formula, space group, system, method, remark, D(E) averaged from about 0.2 eV below to about 0.2 eV above E_F [states/eV per atom]
Zr2MoRh, Fm-3m, "(110) surface, 4.6 Å film", DFT (r2SCAN), "doubtful: the average over energy may be far from the value at the Fermi level itself, and can even change the other way", 0.959